Ti4Ta4Mo3 (C2/m) was studied in r²SCAN, where its ε1 at 633 nm equals -1.9 and its imaginary part of the dielectric constant at a wavelength of 633 nm equals 24.